compound	system	theory	remark	harmonic wavenumber [cm-1]
α-cristobalite SiO2(101) with 4.9 single silanols per nm²	loss peak (mostly the O-H stretch of OH bonded to Si) in the infrared difference spectrum (after less before, reacting groups only, field normal to the surface, 20 cm-1 line width) of the step O-SiMe3* + MgCp2 → O-Mg(C5H5)* + Si(C5H5)Me3 (earlier: SiMe3(NMe2) binds at O-H and loses NMe2 as HNMe2), 1.6 nm² cell	r²SCAN+rVV10	such values missed their lab check in r2SCAN+rVV10; the product may have lower forms	3783